Simulation summary

ZrPdSn (P63/mmc) by PET-OMAD-S (machine-learned potential) -> compression modulus 125 GPa
As2OSe2 (P21) by rVV10 -> compression modulus 24 GPa
BGe2P (I-42d) by PBEsol -> compression modulus 107 GPa
Cd5S3SeTe (R3m) by Stillinger-Weber (force field) -> compression modulus 55 GPa
Ti3TaAl4 (C2) by PBEsol -> compression modulus 129 GPa
post-perovskite CaSnO3 by PET-OMAD-S (machine-learned potential) -> compression modulus 139 GPa [measured: CaSnO3 (GdFeO3-type perovskite, Pnma): bulk modulus = 163 GPa (isothermal, from high-pressure compression)]
TiSi4C5 (I-4) by r²SCAN -> compression modulus 212 GPa
VTaGe4 (C2/m) by PET-OMAD-S (machine-learned potential) -> compression modulus 145 GPa
CuAl5 (I4/mcm) by PET-MAD-S 1.6 (machine-learned potential) -> compression modulus 92 GPa
cubic perovskite BaNbO3 (Pm-3m), at 15 GPa by r²SCAN -> compression modulus 250 GPa
Nb5Mo3 (Cmmm) by PBEsol -> compression modulus 218 GPa
ZrTi2C (Cmmm) by PBEsol -> compression modulus 131 GPa
SbRhF6 (R-3) by PBEsol -> compression modulus 16 GPa
ZrNbAl3Ga (R3m) by PBEsol -> compression modulus 135 GPa
ZnGePAs (Cc) by PBEsol -> compression modulus 76 GPa
Z-phase TaCrN (P4/nmm) by PET-OMat-S (machine-learned potential) -> compression modulus 303 GPa
ordered Mg0.2Cd0.4Hg0.4Se (I-4m2) by HISS -> compression modulus 54 GPa
Sr4H3F5 (P-43m) by r²SCAN -> compression modulus 59 GPa
TiPdAl (P63/mmc) by PBEsol -> compression modulus 151 GPa
LaNiC2 (Amm2) by PET-OMAD-S (machine-learned potential) -> compression modulus 142 GPa
FeNi5Zn2C2 (I4/mmm) by PBEsol -> compression modulus 227 GPa
InAl3N3Sb (Pm) by PET-OMAD-S (machine-learned potential) -> compression modulus 82 GPa
CsKPtH2 (R3m) by SevenNet-l3i5 (machine-learned potential) -> compression modulus 14 GPa
Sc2MoC2 (C2/c) by PBEsol -> compression modulus 153 GPa
SrAg2Zn (R3m) by MACE-MPA-0 (machine-learned potential) -> compression modulus 34 GPa
TaCuGe (P63/mmc) by PET-OMat-S (machine-learned potential) -> compression modulus 157 GPa
Pt2Al (Fm-3m) by PBEsol -> compression modulus 191 GPa
Sr3PbTe4 (Pmmm) by PBEsol -> compression modulus 37 GPa
BaSr2Mg (P4/mmm) by MACE-MPA-0 (machine-learned potential) -> compression modulus 14 GPa
NaTlI2 (R3m) by PET-MAD-S 1.6 (machine-learned potential) -> compression modulus 15 GPa
AlPSe4 (I-4) by PBEsol -> compression modulus 22 GPa
Rh2PdAl3 (P4/mmm) by PET-OMAD-S (machine-learned potential) -> compression modulus 177 GPa